## Cd2CuO3 (Immm), start: HSE06
spin-polarised G0W0@HSE06 (with r²SCAN+U's spin-orbit coupling added) results
band gap by G0W0 from HSE06 with spin-orbit coupling: 1.51 eV
splitting of the conduction edge between the spins by G0W0 from HSE06 with spin-orbit coupling: 0.00 eV
margin from the conduction edge up to the lowest empty d level by G0W0 from HSE06 with spin-orbit coupling: 2.05 eV

## monoclinic NiYO3 perovskite, start: HSE06
spin-polarised G0W0@HSE06 (with r²SCAN+U's spin-orbit coupling added) results
band gap by G0W0 from HSE06 with spin-orbit coupling: 1.52 eV
splitting of the conduction edge between the spins by G0W0 from HSE06 with spin-orbit coupling: 0.88 eV
margin from the conduction edge up to the lowest empty d level by G0W0 from HSE06 with spin-orbit coupling: 0.00 eV